single Co adatom on Al(111) with Bi in a quarter of its top layer by transition-state theory on RPBE (remark: not checked against measurements; the adatom is metastable, as it's lower once it enters or rearranges the surface; the adatom is partly embedded, or the surface buckles under it; the added element's arrangement is assumed; the prefactor is assumed, and may be tenfold off) -> rate per path of exchange with a surface atom (25 °C) 4.6e+10 s⁻¹, rate per path of exchange with a surface atom (100 °C) 1.5e+11 s⁻¹